DFT results

formula & symmetry & system & functional & remark & result \\
\hline
ZnPd$_4$Sr$_2$Si$_3$ & P$\bar{4}$m2, no. 115 & - & r2SCAN-L & - & D(E) averaged from about 0.4 eV below to about 0.4 eV above E$_F$ 0.501 states/eV per atom \\
Ga$_2$AuZr & P4/mmm, no. 123 & Zr$_\text{Au}^{0}$ defect, cell size N$_{atoms}$ = 32 & HSE06 & - & D(E) averaged from about 0.4 eV below to about 0.4 eV above E$_F$ 0.296 states/eV per atom \\
Al$_{10}$CuNiMo$_4$ & Pmmm, no. 47 & - & HSE06 & - & D(E) averaged from about 0.4 eV below to about 0.4 eV above E$_F$ 0.260 states/eV per atom \\
Ca2Cu3NiAs4 & P-4m2 & - & r²SCAN & - & D(E) averaged from about 0.4 eV below to about 0.4 eV above E$_F$ 0.382 states/eV per atom \\
PtPdSi & Pm & - & HSE06 & - & D(E) averaged from about 0.4 eV below to about 0.4 eV above E$_F$ 0.162 states/eV per atom \\
IrNiCu2Ag3 & Cm & - & LDA & - & D(E) averaged from about 0.4 eV below to about 0.4 eV above E$_F$ 0.795 states/eV per atom \\
BiPd$_3$Ca & Imma, no. 74 & Bi$_\text{Ca}^{0}$ defect, cell size N$_{atoms}$ = 30 & optB88-vdW & - & D(E) averaged from about 0.4 eV below to about 0.4 eV above E$_F$ 0.485 states/eV per atom \\
Pd$_5$CoAs & P4/mmm, no. 123 & V$_\text{Pd}^{0}$ defect (12-fold site), cell size N$_{atoms}$ = 28 & r²SCAN & doubtful & D(E) averaged from about 0.4 eV below to about 0.4 eV above E$_F$ 0.427 states/eV per atom; near-E$_F$ spin polarization -2.80 % \\
InB$_4$Sb$_5$ & Cm, no. 8 & - & rMS-RPBEl & - & D(E) averaged from about 0.4 eV below to about 0.4 eV above E$_F$ 0.144 states/eV per atom \\
Hf3Zr5N8 & R-3m & - & r²SCAN & - & D(E) averaged from about 0.4 eV below to about 0.4 eV above E$_F$ 0.313 states/eV per atom \\
PtRhWV & Pmmm, no. 47 & Ta$_\text{W}$ defect, 1 in every 8 substituted & r²SCAN & - & D(E) averaged from about 0.4 eV below to about 0.4 eV above E$_F$ 0.608 states/eV per atom \\
AlTa$_2$ & I4$_1$/amd, no. 141 & W$_\text{Ta}$ defect (next to 6 Al and 6 Ta), 1 in every 16 substituted & r2SCAN+SOC & - & D(E) averaged from about 0.4 eV below to about 0.4 eV above E$_F$ 0.492 states/eV per atom \\
D024 Pd$_3$Ti & - & - & GGA-PBEsol & - & D(E) averaged from about 0.4 eV below to about 0.4 eV above E$_F$ 0.471 states/eV per atom \\
Au$_3$BaSi & I4mm, no. 107 & Pt$_\text{Au}$ defect (9-fold site), 1 in every 15 substituted & HSE06 & - & D(E) averaged from about 0.4 eV below to about 0.4 eV above E$_F$ 0.346 states/eV per atom \\
B2 MoW & - & Nb$_\text{W}$ defect, with 25% niobium & LDA (VWN) & - & D(E) averaged from about 0.4 eV below to about 0.4 eV above E$_F$ 0.525 states/eV per atom \\
Pt$_2$RhMg$_3$ & P$\bar{3}$m1, no. 164 & Zn$_\text{Mg}$ defect (next to 4 Pt and 4 Rh), 1 in every 24 substituted & r2SCAN+SOC & - & D(E) averaged from about 0.4 eV below to about 0.4 eV above E$_F$ 0.234 states/eV per atom \\
PrZn3P3 & P63/mmc & Ga substituting for Zn (3-fold site), 1 in 18 & GAM & - & D(E) averaged from about 0.4 eV below to about 0.4 eV above E$_F$ 0.877 states/eV per atom; near-E$_F$ spin polarization 95.60 %; net spin magnetic moment per cell 13.12 Bohr magnetons; largest atomic spin magnetic moment 2.180 Bohr magnetons \\
NiCu3 & I4/mmm & - & HSEsol & - & D(E) averaged from about 0.4 eV below to about 0.4 eV above E$_F$ 0.283 states/eV per atom \\
GaNi$_{14}$W & P4/mmm, no. 123 & - & GGA-PBEsol & - & D(E) averaged from about 0.4 eV below to about 0.4 eV above E$_F$ 1.367 states/eV per atom; near-E$_F$ spin polarization -32.57 %; largest atomic spin magnetic moment 0.679 Bohr magnetons \\
Rh7Ga & Fm-3m & Al substituting for Ga, 1 in 4 & HSE12s & - & D(E) averaged from about 0.4 eV below to about 0.4 eV above E$_F$ 0.632 states/eV per atom \\
Ru$_9$MoNb$_2$ & P4/mmm, no. 123 & Ru$_\text{Nb}^{0}$ defect, cell size N$_{atoms}$ = 48 & BEEF-vdW & - & D(E) averaged from about 0.4 eV below to about 0.4 eV above E$_F$ 1.063 states/eV per atom \\
NiPd$_3$Co$_2$Fe$_6$ & P4mm, no. 99 & Cr$_\text{Fe}$ defect (site 3 of 6), with 16.7% chromium & GGA-PBEsol & - & D(E) averaged from about 0.4 eV below to about 0.4 eV above E$_F$ 0.958 states/eV per atom; near-E$_F$ spin polarization -36.24 %; net spin magnetic moment per cell 17.72 Bohr magnetons; largest atomic spin magnetic moment 2.870 Bohr magnetons \\
IrB$_3$ & P6$_3$/mmc, no. 194 & V$_\text{B}^{0}$ defect (6-fold site), cell size N$_{atoms}$ = 32 & optB88-vdW & - & D(E) averaged from about 0.4 eV below to about 0.4 eV above E$_F$ 0.375 states/eV per atom \\
Zn$_2$IrY$_3$Mg$_3$ & P31m, no. 157 & - & HSE06 & - & D(E) averaged from about 0.4 eV below to about 0.4 eV above E$_F$ 0.778 states/eV per atom \\